compound & system & method & remark & result \\
\hline
manganese substituted for aluminum at the coincidence interface of RuAl(110) and oxygen-terminated alpha-quartz SiO₂(0001) & interfacial solute density of one atom per 1.26 nm², 10:6 surface cells in coincidence at 0°, SiO₂ side strained by 1.1% and -1% & r²SCAN & not checked against measurements; an idealized interface, with no sites tried inside the SiO2; the partner has distorted; the host has moments that may be an artifact; the interface was relaxed in a higher electronic state; the conductor would break within itself first; the fracture surfaces are metastable; the bare oxygen-rich face may have a lower form & E_FS^seg, bulk RuAl substitutional site to RuAl fracture surface (negative if bound) -0.49 eV \\
Cu replacing Al at the coincidence heterointerface of RuAl(110) and the Ta-terminated (0001) face of WC-prototype TaN & interfacial solute density of one atom per 1.51 nm², 6:10 surface cells in coincidence at 24.7°, TaN side strained by 1.6% and -0.5% & r²SCAN & not checked against measurements; an idealized interface, with no sites tried inside the TaN; the host has moments that may be an artifact; its electronic state is unsure; may not be fully relaxed; the conductor would break within itself first & solute energy on the TaN fracture surface minus that on a substitutional site in bulk RuAl 0.81 eV \\